{"compound": "clean Si-Co-Si trilayer-terminated CoSi2(111)", "system": "Zr atom (bonded to 4 N, and to 3 Co of the surface) of intact adsorbed Zr(NMe2)4, surface concentration Γ = 0.91 nm⁻²", "method": "PBEsol ΔSCF on r2SCAN+rVV10 geometries", "remark": "its lab check passed, but had no case like this; its calibration, in a metal, may not carry over; less sure for a transition metal in a compound", "Zr 3d5/2 BE (vs. EF, one-point calibration to experiment) [eV]": 180.30}
{"compound": "low-cristobalite SiO2 (101) facet terminated by single silanols at 4.9/nm²", "system": "Zr atom (in C8H26N4Zr; bonded to 4 N, and to 2 O of the surface) of reacted Zr(NMe2)4 (turned into C8H26N4Zr (with H2 from the slab, on O)), surface concentration Γ = 0.61 nm⁻²", "method": "r2SCAN ΔSCF on r2SCAN+rVV10 geometries", "remark": "its lab check passed, but had no case like this; its calibration, in a metal, may not carry over; other products may be lower; less sure for a transition metal in a compound", "zirconium 3d5/2 ionisation energy referred to the adsorbate-free surface's vacuum level after calibration against a single measured line [eV]": 186.94}
{"compound": "bare monoclinic ZrO2(001)", "method": "r2SCAN ΔSCF on r2SCAN+rVV10 geometries", "remark": "its lab check passed, but had no case like this; the surface is metastable, as it has a lower form; its calibration, in a metal, may not carry over", "zirconium 3d5/2 ionisation energy (interior line, approx. 5 Å below the surface, relative to vacuum, calibrated against a single measured line) [eV]": 187.24}
{"compound": "pristine am-InGaZnO4 surface", "system": "Zr atom (bonded to 4 Cl, and to 2 O of the surface) of intact adsorbed ZrCl4, surface concentration Γ = 0.86 nm⁻²", "method": "PBEsol ΔSCF on r2SCAN+rVV10 geometries", "remark": "its lab check passed, but had no case like this; one small patch, and a learned potential made the glass; its calibration, in a metal, may not carry over; less sure for a transition metal in a compound", "zirconium 3d5/2 ionisation energy referred to the adsorbate-free surface's vacuum level after calibration against a single measured line [eV]": 187.86}
{"compound": "surface-hydroxylated (0001) α-Al2O3 (areal density of bridging OH = 15.3 nm⁻²)", "system": "Zr atom (in Cl2Zr; bonded to 2 Cl, and to 4 O of the surface) of the adsorbed product of the step O-H* + O-ZrCl3* → (O)2ZrCl2* + HCl (earlier: ZrCl4 binds at O-H and loses Cl as HCl), surface concentration Γ = 0.73 nm⁻²", "method": "r2SCAN ΔSCF on r2SCAN+rVV10 geometries", "remark": "its lab check passed, but had no case like this; its calibration, in a metal, may not carry over; the product may have lower forms; less sure for a transition metal in a compound", "zirconium 3d5/2 ionisation energy referred to the adsorbate-free surface's vacuum level after calibration against a single measured line [eV]": 185.76}
{"compound": "adsorbate-free Ru(0001)", "system": "Zr atom (bonded to 4 N, and to Ru of the surface) of intact adsorbed Zr(NMe2)4, surface concentration Γ = 0.99 nm⁻²", "method": "RPBE ΔSCF on r2SCAN+rVV10 geometries", "remark": "its lab check passed, but had no case like this; its calibration, in a metal, may not carry over; less sure for a transition metal in a compound", "Zr 3d5/2 BE (vs. EF, one-point calibration to experiment) [eV]": 179.78}
{"compound": "silicon (100) surface (2×1) whose dimers each carry one hydrogen atom and one OH group, with all the groups on the same side of the row", "system": "Zr atom (bonded to 4 N, and to O of the surface) of intact adsorbed Zr(NMe2)4, surface concentration Γ = 0.85 nm⁻²", "method": "HSE06 ΔSCF on r2SCAN+rVV10 geometries", "remark": "its lab check passed, but had no case like this; its calibration, in a metal, may not carry over; at best metastable, as a reacted form is lower; less sure for a transition metal in a compound", "zirconium 3d5/2 ionisation energy referred to the adsorbate-free surface's vacuum level after calibration against a single measured line [eV]": 184.71}
{"compound": "amorphous HfO2 with 6.7 OH groups/nm²", "system": "Zr atom (bonded to 3 N and 5 C, and to O of the surface) of intact adsorbed ZrCp(NMe2)3, surface concentration Γ = 0.84 nm⁻²", "method": "HSE06 ΔSCF on r2SCAN+rVV10 geometries", "remark": "its lab check passed, but had no case like this; one small patch, and a learned potential made the glass; its calibration, in a metal, may not carry over; a bond of the surface opens; less sure for a transition metal in a compound", "zirconium 3d5/2 ionisation energy referred to the adsorbate-free surface's vacuum level after calibration against a single measured line [eV]": 185.29}
{"compound": "gaseous bis(cyclopentadienyl)dimethylzirconium (ZrCp2Me2)", "system": "Zr atom (bonded to 12 C), isolated molecule", "method": "r2SCAN ΔSCF on r2SCAN+rVV10 geometries", "remark": "its lab check passed, but lacked some of these elements; its calibration, in a metal, may not carry over; less sure for a transition metal in a compound", "zirconium 3d5/2 ionisation energy referred to the vacuum level and calibrated against one measured line [eV]": 185.81}
{"compound": "gaseous tetrakis(ethylmethylamido)zirconium (Zr(NEtMe)4)", "system": "Zr atom (bonded to 4 N), isolated gas-phase molecule", "method": "r2SCAN ΔSCF on r2SCAN+rVV10 geometries", "remark": "its lab check passed, but lacked some of these elements; its calibration, in a metal, may not carry over; less sure for a transition metal in a compound", "zirconium 3d5/2 ionisation energy referred to the vacuum level and calibrated against one measured line [eV]": 185.15}
{"compound": "clean (10-10) surface of AlN", "system": "Zr atom (bonded to 4 Cl, and to 2 N of the surface) of intact adsorbed ZrCl4, surface concentration Γ = 1.08 nm⁻²", "method": "HSE06 ΔSCF on r2SCAN+rVV10 geometries", "remark": "its lab check passed, but had no case like this; its calibration, in a metal, may not carry over; less sure, as electrons probably drifted into a level that the hole pulls down; less sure for a transition metal in a compound", "zirconium 3d5/2 ionisation energy referred to the adsorbate-free surface's vacuum level after calibration against a single measured line [eV]": 187.28}
{"compound": "p(2×1)-O/Mo(110) (0.5 ML, threefold hollow)", "system": "Zr atom (in C9H17N2Zr; bonded to 2 N and 5 C, and to 2 O of the surface) of reacted ZrCp(NMe2)3 (split into C9H17N2Zr (on Mo and O) and C2H6N (on Mo)), surface concentration Γ = 0.89 nm⁻²", "method": "r2SCAN ΔSCF on r2SCAN+rVV10 geometries", "remark": "its lab check passed, but had no case like this; its calibration, in a metal, may not carry over; other products may be lower; less sure for a transition metal in a compound", "Zr 3d5/2 BE (vs. EF, one-point calibration to experiment) [eV]": 180.93}
{"compound": "bare (0001)-oriented β-Si3N4 surface", "system": "Zr atom (bonded to 4 Cl, and to 3 N of the surface) of intact adsorbed ZrCl4, surface concentration Γ = 0.67 nm⁻²", "method": "PBEsol ΔSCF on r2SCAN+rVV10 geometries", "remark": "its lab check passed, but had no case like this; the surface is metastable, as it has a lower form; its calibration, in a metal, may not carry over; less sure, as electrons probably drifted into a level that the hole pulls down; less sure for a transition metal in a compound", "zirconium 3d5/2 ionisation energy referred to the adsorbate-free surface's vacuum level after calibration against a single measured line [eV]": 187.17}
{"compound": "adsorbate-free Cu(111)", "system": "Zr atom (bonded to 4 Br, and to 3 Cu of the surface) of intact adsorbed ZrBr4, surface concentration Γ = 1.14 nm⁻²", "method": "r2SCAN ΔSCF on r2SCAN+rVV10 geometries", "remark": "its lab check passed, but had no case like this; its calibration, in a metal, may not carry over; less sure for a transition metal in a compound", "Zr 3d5/2 BE (vs. EF, one-point calibration to experiment) [eV]": 180.46}